Calculations on a free-standing (010) film of 6 cation layers cut from polar orthorhombic (Pca21) Hf0.5Zr0.5O2 (polar axis c, Hf and Zr in alternate planes, with 1 NH3 taken up on each face per 27 Å² cell) with r²SCAN+rVV10 (remark: not checked against measurements) yield a polar displacement in the middle of the film as a fraction of the bulk value, along the bulk displacement direction of 110 %, a magnitude of the cation off-centring relative to the anions, parallel to the surface, at the centre of the film of 0.317 Å and an unsigned cation–anion polar displacement along the film normal at mid-thickness of 0.000 Å.